DFT results

HSE06 (relaxed in HSE06) run on interstitial fluorine in amorphous indium gallium zinc oxide (In:Ga:Zn = 3:1:1), fluoride site at q = -1, F–In bond lengths 2.24, 2.43 and 2.49 Å, E_F at the CBM, referenced to ½F₂ (remark: a learned potential made the glass; not checked against measurements; one site in one model) finished: formation energy (charge -1) = -2.97 eV
optB88-vdW//rev-vdW-DF2 run on Ti(CH3CH(CH3)O)2 adsorbed on Si/Ti-terminated Ti5Si3(0001) (remark: the same calculation in rev-vdW-DF2 missed its lab check; the program warned about an electronic state) finished: formation energy (against Ti(s), CH4(g), H2O(g) and H2(g)) = -0.66 eV
RPBE//rev-vdW-DF2 run on Ni(CO)3 adsorbed on Ni/Si-terminated NiSi(111) (remark: the same calculation in rev-vdW-DF2 missed its lab check; some starts fell apart, so it may be short-lived) finished: formation energy (against Ni(s), CH4(g), H2O(g) and H2(g)) = 5.65 eV
RPBE//rev-vdW-DF2 run on OH adsorbed on Mo(110) precovered with 8.9 Cl per nm², 1.12 nm² cell (remark: the same calculation in rev-vdW-DF2 missed its lab check on clean surfaces; the layer rearranges into a higher form than its reference, and a lower one may exist) finished: formation energy (against H2O(g) and H2(g)) = 0.04 eV, change in adsorption energy from the clean surface (positive if weaker) = 0.92 eV